Calculated properties

When RuO4 adsorbed on a full inhibitor layer of isopropanol (bound by iPrOH → C3H7O* + ½ H2; 3.4 per nm²) on Cu(111) (clean surface) (1.48 nm² cell) is calculated with optB88-vdW//r2SCAN+rVV10 (remark: not checked against measurements; the inhibitors move aside, over an unknown barrier), the molecular adsorption energy (negative if bound) is -2.79 eV.
When the reaction Mo(C6H6)2 → Mo(C6H6)* + C6H6 on amorphous TiO2 with 4.1 OH/nm² (1.46 nm² cell, gas at 10 Pa) is calculated with transition-state theory on r2SCAN+rVV10 (remark: this method missed its lab check on sticking probabilities; a lower path may exist; a spin crossing wasn't calculated; an electron probably moves on adsorption; one patch of a glass that a learned potential made; the adsorbed molecule is an ion; the saddle covers only part of the step; the saddle may be that of another motion), the Arrhenius activation energy of the reaction from the adsorbed state (250 °C) is 1.05 eV, the log10 of the prefactor of the reaction from the adsorbed state in s⁻¹ (250 °C) is 13.1 and the log10 of the rate constant of the reaction from the adsorbed state in s⁻¹ (250 °C) is 2.9.
We ran r2SCAN+rVV10 on the reaction [C4H9S]* + TiI4 → I* + [C4H9S]TiI3 at a full inhibitor layer of butanethiol (bound by BuSH → C4H9S* + ½ H2; 5.6 per nm²) on bare TiN(100) (1.78 nm² cell) (remark: not checked against measurements; its electronic state is in doubt; the reference layer relaxed to a lower form; the top may be a constrained point on the way into the layer) and found that its transition-state energy (relative to the separated reactants) is 3.22 eV.
When the reaction C5H10F3OSi* + H* → C5H11F3OSi at a full inhibitor layer of (dimethylamino)dimethyl(3,3,3-trifluoropropyl)silane (bound by SiMe2(C2H4CF3)(NMe2) + H* → SiC5H10F3* + C2H7N; 2.1 per nm²) on amorphous SiO2 with 4.1 OH per nm² (1.45 nm² cell) is calculated with ωB97M-V//r2SCAN+rVV10 (remark: r2SCAN+rVV10 missed its lab check on layers' densities and losses; one patch of a glass that a learned potential made; the reference surface relaxed to a lower form; the slab has a lower form), the reaction energy (to the adsorbed products) is 2.10 eV, the reaction energy (to the separated products) is 3.04 eV and the desorption energy of the gaseous product is 0.94 eV.
We ran transition-state theory on rev-vdW-DF2//r2SCAN+rVV10 on the reaction MoF6 → MoF4* + F* + F* (in which further bonds part too) on Ta(110) (clean surface) (1.23 nm² cell, gas at 10 Pa) (remark: this method missed its lab check on sticking probabilities; a higher saddle may lie on the way; a lower path may exist; from a constrained structure, not a true saddle; its electronic state is in doubt; other bonds change too; the adsorbed molecule has a nearly broken bond; the path was followed in a higher electronic state; with estimated vibrations) and found that its log10 of the net rate per site in s⁻¹, ignoring competing reactions (150 °C) is 4.2, its log10 of the net rate per site in s⁻¹, ignoring competing reactions (250 °C) is 4.2, its log10 of the net rate per site in s⁻¹, ignoring competing reactions (350 °C) is 4.2 and its log10 of the net rate per site in s⁻¹, ignoring competing reactions (450 °C) is 4.1.
We ran transition-state theory on optB88-vdW//r2SCAN+rVV10 on the reaction Ru(dmbd)(CO)2* + H2 → RuH(dmbd)(CO)2* + H* (with that H on an atom that held the fragment) on amorphous MoO3 with 4.1 OH per nm² (a model of molybdenum's native oxide), carrying the product of Ru(dmbd)(CO)3 → Ru(dmbd)(CO)2* + CO (1.46 nm² cell, gas at 10 Pa) (remark: not checked against measurements; from a constrained structure, not a true saddle; its electronic state is in doubt; one patch of a glass that a learned potential made; the precursor's own reaction is doubtful; the reference surface relaxed to a lower form; with estimated vibrations) and found that its log10 of the reverse rate constant in s⁻¹ (250 °C) is 1.5.
When the reaction N-H* + MoO2Cl2 → N-MoO2Cl* + HCl at a full inhibitor layer of butanethiol (bound by BuSH + NH2* → C4H9S* + NH3; 3.4 per nm²), less one molecule per cell, on Si(100)-(2×1) surface with one NH2 and one H per dimer and all NH2 groups aligned on one side of the row (1.18 nm² cell) is calculated with optB88-vdW//r2SCAN+rVV10 (remark: not checked against measurements), the reaction energy (from the separated reactants to the adsorbed products) is -0.15 eV and the reaction energy (from the separated reactants to the separated products) is 0.17 eV.
When bis(diethylamino)silane adsorbed on a full inhibitor layer of butanethiol (bound by BuSH → C4H9S* + ½ H2; 6.1 per nm²) on W(110) (clean surface) (1.48 nm² cell) is calculated with r2SCAN+rVV10 (remark: not checked against measurements), the molecular adsorption energy (negative if bound) is -0.47 eV.
We ran transition-state theory on r2SCAN+rVV10 on the reaction [C4H9S]* + MoCl5 → Cl* + [C4H9S]MoCl4 at a full inhibitor layer of butanethiol (bound by BuSH → C4H9S* + ½ H2; 7.0 per nm²), less one molecule per cell, on Rh(111) (clean surface) (0.99 nm² cell, gas at 10 Pa) (remark: not checked against measurements; a higher saddle may lie on the way; a lower path may exist; each molecule is taken to wait as the bound ion; from a constrained structure, not a true saddle; r2SCAN+rVV10's magnetism here may be an artefact; the adsorbed precursor is ionized, so this holds only at about one per cell; the reference layer relaxed to a lower form; the true top may be higher; with estimated vibrations) and found that its log10 of the prefactor of the reaction from the adsorbed state in s⁻¹ (400 °C) is 11.6 and its log10 of the rate constant of the reaction from the adsorbed state in s⁻¹ (400 °C) is -14.1.
We ran transition-state theory on r2SCAN+rVV10 on the reaction HfCpCl3 → C5H4Cl3Hf* + H* (by C-H scission, with the H going to the surface's N; HfCpCl3 = trichloro(cyclopentadienyl)hafnium) on bare TaN(100) (cubic, distorted) (1.54 nm² cell, gas at 10 Pa) (remark: this method missed its lab check on sticking probabilities; a structure isn't fully relaxed; its electronic state is in doubt; the ideal slab's distortion is peculiar to this cell; with estimated vibrations) and found that its log10 of the prefactor of the reaction from the adsorbed state in s⁻¹ (250 °C) is 12.3 and its log10 of the rate constant of the reaction from the adsorbed state in s⁻¹ (250 °C) is 0.6.
We ran transition-state theory on r2SCAN+rVV10 on the reaction Mo(CO)6 → MoC6O6* (in which the surface's O-H bond parts) on hydroxylated monoclinic HfO2(-111), with 2.3 terminal OH and 2.3 bridging OH per nm² (1.31 nm² cell, gas at 10 Pa) (remark: this method missed its lab check on sticking probabilities) and found that its Arrhenius activation energy of the reaction from the adsorbed state (250 °C) is 0.54 eV, its log10 of the prefactor of the reaction from the adsorbed state in s⁻¹ (250 °C) is 11.7, its log10 of the rate constant of the reaction from the adsorbed state in s⁻¹ (250 °C) is 6.5, its log10 of the reverse rate constant in s⁻¹ (250 °C) is 5.6 and its log10 of the forward rate per site in s⁻¹, ignoring the reverse reaction (250 °C) is 1.0.
We ran r2SCAN+rVV10 on the reaction Hf(MeCp)2Me(OMe) → C14H19HfO* + H* (by C-H scission; Hf(MeCp)2Me(OMe) = methoxo(methyl)bis(methylcyclopentadienyl)hafnium) on bare C54-TiSi2(001) (1.57 nm² cell) (remark: not checked against measurements; the slab has a lower form) and found that its reaction energy (from the separated reactants to the adsorbed products) is -2.03 eV.